Calculations on a neutral Se vacancy (V_Se) in monoclinic Cr5Te6Se2 (C2/m) (cell size N_atoms = 26) with TASK yield a N(E) within ~0.4 eV of EF of 0.335 states/eV per atom, a degree of spin polarisation around EF of 64.72 %, a net μ_spin per cell of 30.32 μ_B and a largest local spin magnetic moment μ_spin of 3.756 μ_B.
Calculations on the (110) cubic MgNbOsGa surface (F-43m) (t_film = 6.6 Å) with MACE-MPA-0 (machine-learned potential) yield a surface energy γ of 1.6 J/m2.